Calculated properties

Sn3PtS8 (space group P-3m1) was studied in PET-MAD-S 1.6+D3(BJ) (machine-learned potential), where its single-crystal elastic constant C44 equals 13.16 GPa, its ω_max(Γ) of the simulation cell equals 329.0 cm⁻¹, its mixing energy relative to SnS2 and PtS2 in the P-3m1 structure equals 1.837 meV atom⁻¹ and its Poisson's ratio νH in the Hill approximation equals 0.246. Within PBEsol, ordered InP0.5Sb0.5 (space group I-42d) is found to have a single-crystal elastic constant C44 of 34.07 GPa, a Poisson's ratio νH in the Hill approximation of 0.292, an empirical-model Hv of 3.854 GPa, an aggregate compressional wave velocity VP of 4.028 km s⁻¹, a polycrystalline shear wave velocity of 2.182 km s⁻¹ and a θD^el of 234.3 K. Within SevenNet-0 (machine-learned potential), SnIn2Ti5 (space group I4/mmm) is found to have a single-crystal elastic constant C44 of 30.81 GPa, a Poisson's ratio νH in the Hill approximation of 0.402, an aggregate compressional wave velocity VP of 4.377 km s⁻¹, a polycrystalline shear wave velocity of 1.769 km s⁻¹ and a θD^el of 224.7 K. Within EAM (force field), Al6Ag (space group I4/mmm) is found to have a single-crystal elastic constant C44 of 31.49 GPa, a Poisson's ratio νH in the Hill approximation of 0.355, an aggregate compressional wave velocity VP of 5.621 km s⁻¹, a polycrystalline shear wave velocity of 2.663 km s⁻¹ and a θD^el of 349.5 K. Within PET-OMat-S (machine-learned potential), Sr6InAl (space group I4/mmm) is found to have a single-crystal elastic constant C44 of 12.12 GPa, a Poisson's ratio νH in the Hill approximation of 0.270, an aggregate compressional wave velocity VP of 2.943 km s⁻¹, a polycrystalline shear wave velocity of 1.653 km s⁻¹ and a θD^el of 155.5 K. Cd2SPo (space group I-42d) was studied in PET-MAD-S 1.6 (machine-learned potential), where its single-crystal elastic constant C44 equals 19.12 GPa, its Poisson's ratio νH in the Hill approximation equals 0.365, its aggregate compressional wave velocity VP equals 3.193 km s⁻¹, its polycrystalline shear wave velocity equals 1.471 km s⁻¹ and its θD^el equals 157.0 K. Within SevenNet-l3i5 (machine-learned potential), ordered Ba0.5Ca0.5AgZn (space group P-3m1) is found to have a single-crystal elastic constant C44 of 7.31 GPa, a Poisson's ratio νH in the Hill approximation of 0.357, an aggregate compressional wave velocity VP of 3.243 km s⁻¹, a polycrystalline shear wave velocity of 1.529 km s⁻¹ and a θD^el of 172.4 K. Within MEAM (force field), Co8Ti (space group I4/mmm) is found to have a single-crystal elastic constant C44 of 106.6 GPa, a Poisson's ratio νH in the Hill approximation of 0.369, an aggregate compressional wave velocity VP of 5.628 km s⁻¹, a polycrystalline shear wave velocity of 2.562 km s⁻¹ and a θD^el of 382.8 K.